Computed values

Calculations on MgZrTa2O8 (P2) with PBEsol yield a lowest optical phonon frequency at Γ (imaginary shown as negative) of 101.1 cm-1.

With PBE+D3(BJ), we obtain for P4S3Se3 (Cm) ((001) plane strained biaxially by -1.2%) an average volume per atom of 19 Å³/atom.

With PBE, we obtain for ZrFeH2 (Cmmm) (on the lattice of TiFeH2) a net magnetization of 0.0 μB/atom.

With PBE, we obtain for Cs2FeCdGe6N6 (Fm-3m) an electron effective mass m* of 0.61 m0.